Simulation summary

Crystal; Space group; Case; Method; Remark; Result
tetragonal CaPtN; #131; -; r2SCAN+SOC; -; density of states within about 0.2 eV of the Fermi energy 0.292 states/eV per atom
cubic NiSiGe; #216; -; PBEsol; -; "density of states within about 0.2 eV of the Fermi energy 0.330 states/eV per atom; average band velocity magnitude at EF 7.469 10⁵ m/s; VRH shear modulus G 41.90 GPa; VRH Young's modulus 114.2 GPa; elastic stiffness c11 180.5 GPa; elastic stiffness c12 117.6 GPa"
monoclinic InAgAs₂; #10; -; HSE06; doubtful: it relaxed to a cell whose proportions differ from the given one's by over 8%; "density of states within about 0.2 eV of the Fermi energy 0.288 states/eV per atom; average band velocity magnitude at EF 7.986 10⁵ m/s"
orthorhombic Ca₂ScSe₃; #71; at the lattice parameters of Ca₂LaSe₃; r2SCAN; -; density of states within about 0.2 eV of the Fermi energy 0.536 states/eV per atom
orthorhombic SnSe (tin selenide); #42; 4 GPa; LDA; -; "density of states within about 0.2 eV of the Fermi energy 0.208 states/eV per atom; average band velocity magnitude at EF 5.126 10⁵ m/s"
Mo2C; Pnnm; -; PBEsol; -; "density of states within about 0.2 eV of the Fermi energy 0.560 states/eV per atom; isotropically averaged Drude plasma energy 6.086 eV; product of resistivity and electron mean free path, averaged over directions 7.588 10⁻¹⁶ Ω m²"
triclinic LaNiO₄; #2; +2% uniaxial deformation along [001]; PBEsol+SOC; -; "density of states within about 0.2 eV of the Fermi energy 0.533 states/eV per atom; largest local spin magnetic moment μ_spin 0.506 μB; largest magnitude of the atomic orbital moment μL 0.076 μB"
anti-ThCr2Si2-type Gd₂BiO₂; -; +1% isotropic strain within the (001) plane; BLYP+U; -; "density of states within about 0.2 eV of the Fermi energy 0.135 states/eV per atom; spin polarisation near the Fermi level -0.87 %; largest local spin magnetic moment μ_spin 6.848 μB"
hexagonal Mo₃N; #187; -; PBEsol; -; "density of states within about 0.2 eV of the Fermi energy 1.129 states/eV per atom; average band velocity magnitude at EF 2.948 10⁵ m/s"
SrIrGe2; R-3m; -; LDA; -; "density of states within about 0.2 eV of the Fermi energy 0.572 states/eV per atom; average band velocity magnitude at EF 4.246 10⁵ m/s"
W3Mo; Immm; -; LDA; -; "density of states within about 0.2 eV of the Fermi energy 0.495 states/eV per atom; average band velocity magnitude at EF 7.422 10⁵ m/s"
Ti2CuB2; Cmmm; -; SOGGA; -; density of states within about 0.2 eV of the Fermi energy 0.402 states/eV per atom